With r2SCAN+rVV10, we obtain for the reaction Si-O + HF → Si-F + H-O of one molecule with one Si-O bond in non-crystalline SiO2 (initial state with the molecule next to one representative site: d(Si–O) = 1.62 Å, ∠Si–O–Si = 128°, attacked Si neighbors 4 O, leaving O neighbors 2 Si) (remark: a learned potential made the glass) a Bader effective charge of the Si being attacked of 3.26 e, a Bader charge on the leaving O atom of -1.62 e, a Bader charge on the F atom of the molecule of -0.78 e and a Bader charge on the transferred H atom of 0.75 e.
Calculations on the reaction Si-H + H2 → Si-H + H2 of one molecule with one Si-H bond in a-Si:H with 10 at.% H (H12Si108 model) (at one 1.5 Å bond picked as typical, with the attacked Si bonded to H at 1.50, Si at 2.38, Si at 2.39 and Si at 2.41 Å, and the leaving H to 1 Si, at the transition state) with r2SCAN+rVV10 (remark: a learned potential made the glass; other bonds change too) yield a Bader effective charge of the Si being attacked of 0.66 e, a Bader charge on the leaving H atom of -0.32 e, a Bader charge q of the attacking H from the incoming molecule of -0.48 e and a Bader charge on the transferred H atom of 0.05 e.